DFT results

| compound | symmetry | system | method | remark | result | expt. |
|---|---|---|---|---|---|---|
| Ni3Pt4Cu | P4/mmm | - | EAM (force field) | - | elastic constant C44 86.45 GPa; Poisson's ratio (Hill average) 0.377; longitudinal speed of sound in a polycrystal 4.128 km/s; transverse speed of sound in a polycrystal 1.835 km/s; elastic Debye temperature 264.5 K | - |
| Co$_{3}$Ga$_{2}$ intermetallic | P4/mmm, no. 123 | - | MACE-MPA-0 (machine-learned potential) | - | energy of formation -0.20 eV/atom | - |
| Hf$_{3}$Sn intermetallic | P6$_{3}$/mmc, no. 194 | - | vdW-DF3-opt1 | - | density of states within about 0.2 eV of the Fermi level 0.758 states/eV per atom | - |
| hafnium niobium sulfide (HfNbS$_{4}$) | P2/m, no. 10 | - | HSE06+D3(BJ) | - | energy of formation -1.49 eV/atom | - |
| cubic perovskite TlNiF3 | Pm-3m | +2% biaxial strain in the (110) plane, other dimensions held | r²SCAN+rVV10 | - | net moment 0.00 μB/atom | unstrained TlNiF3 (6H, P63/mmc): saturation moment per atom = 0.084 μB (77 K) |
| Kr | R$\bar{3}$m, no. 166 | - | LDA (VWN) | doubtful: it includes the strain energy of another functional's geometry | energy relative to the hcp structure 0.54 meV/atom | - |
| MnRh intermetallic | Pm$\bar{3}$m, no. 221 | 120° spiral magnetic order | r2SCAN | - | net moment 0.00 μB/atom | - |
| CePt$_{2}$Zn$_{3}$ intermetallic | P6/mmm, no. 191 | - | PET-OMat-S (machine-learned potential) | - | elastic constant C44 41.55 GPa; highest zone-centre vibration of the computed cell 237.6 cm⁻¹; Poisson's ratio (Hill average) 0.338; longitudinal speed of sound in a polycrystal 3.735 km/s; transverse speed of sound in a polycrystal 1.848 km/s; elastic Debye temperature 235.6 K | - |
| KN5O2P | P2_1/c | - | PBEsol | - | shear modulus (Hill average) 5.09 GPa; Young's modulus (Hill average) 13.40 GPa; Poisson's ratio (Hill average) 0.316; longitudinal speed of sound in a polycrystal 3.089 km/s; transverse speed of sound in a polycrystal 1.602 km/s; elastic Debye temperature 211.8 K | - |
| CoNiC2 | Pm | - | PBEsol | - | energy of formation 0.54 eV/atom | - |
| aluminum boride (AlB$_{2}$) | P6/mmm, no. 191 | -2% uniaxial strain parallel to [1$\bar{1}$00] | GW (G0W0@PBEsol) | - | calculated band gap 0.00 eV | - |
| Y3TiO6 | R3 | - | MS1 | doubtful: it includes the strain energy of another functional's geometry | energy of formation -3.51 eV/atom | - |
| potassium copper phosphide (K$_{4}$CuP$_{2}$) | R$\bar{3}$m, no. 166 | - | PET-OMat-S (machine-learned potential) | - | energy of formation -0.29 eV/atom | - |
| Sr2IrRhZn4 | Amm2 | - | PET-OMAD-S (machine-learned potential) | - | energy of formation -0.32 eV/atom | - |
| AgCu$_{2}$PSe$_{4}$ | I$\bar{4}$2m, no. 121 | - | PET-MAD-S 1.6+D3(BJ) (machine-learned potential) | - | bulk modulus 65 GPa | - |
| Zr3Pd4As4 | I-42m | - | r2SCAN | - | volume 20.3 Å³/atom | - |
| BaPdGa intermetallic | P2$_{1}$/c, no. 14 | - | GAM | - | density of states within about 0.4 eV of the Fermi level 0.671 states/eV per atom | - |
| potassium scandium indium bromide (KScIn$_{2}$Br$_{6}$) | R3, no. 146 | R3 ordered phase, 80% dissimilar pairs | HSE06 | doubtful: a label or description may not fit the structure that was computed | calculated band gap 3.58 eV | - |
| Co$_{3}$Ag$_{2}$Cu$_{2}$ intermetallic | I4mm, no. 107 | - | EAM (force field) | - | shear modulus (Hill average) 42.03 GPa; Young's modulus (Hill average) 114.1 GPa; elastic constant C11 197.9 GPa; elastic constant C12 77.99 GPa; elastic constant C13 121.5 GPa; elastic constant C33 158.2 GPa | - |
| TiPtO4 | Imm2 | - | r²SCAN+D3(BJ) | - | calculated smallest direct gap 0.327 eV | - |
| RbAlPH | P63mc | - | PBEsol | - | energy of formation -0.47 eV/atom | - |
| Ca2Rh3Pt | R-3m | - | r2SCAN | - | density of states within about 0.2 eV of the Fermi level 0.744 states/eV per atom | - |
| ordered Cs$_{0.5}$K$_{0.5}$CaSb | P4mm, no. 99 | - | MVS | - | calculated smallest direct gap 2.249 eV | - |
| copper indium tin antimonide (Cu$_{4}$InSn$_{2}$Sb) | I4/mmm, no. 139 | - | r2SCAN | - | volume 19.5 Å³/atom | - |
| GaSCl | Amm2, no. 38 | - | r²SCAN+D4 | - | hole mass (harmonic mean over directions) 1.659 m_e | - |
| ordered In$_{0.25}$Al$_{0.75}$P | Amm2, no. 38 | - | HSE06 | - | calculated smallest direct gap 2.186 eV; hole mass (harmonic mean over directions) 0.328 m_e | - |
| CrFe2Pt | I-4m2 | - | LDA | doubtful | lowest optical phonon at the zone centre (negative if imaginary) 128.7 cm⁻¹ | - |
| Ga$_{3}$AlN$_{3}$P | R3m, no. 160 | under biaxial strain of -1.5% in the (0001) plane | evGW@r²SCAN | - | calculated smallest direct gap 1.054 eV | - |
| CsTaAs2O8 | C2/m | +1% biaxial strain in the (010) plane, other dimensions held | LC-ωPBE | - | calculated band gap 10.84 eV | - |
| ordered TiCoSi$_{0.5}$Ge$_{0.5}$ | P2$_{1}$/m, no. 11 | at p = 8 GPa | PET-OMat-S (machine-learned potential) | - | volume 12.9 Å³/atom | - |
| monoclinic FeNbO$_{4}$ | P2/c, no. 13 | +2% (001) biaxial strain, out-of-plane dimension fixed | r2SCAN | - | net moment 0.83 μB/atom | - |
| CH$_{4}$N$_{2}$Te | P2$_{1}$/c, no. 14 | - | M06-HF | - | calculated smallest direct gap 9.094 eV | - |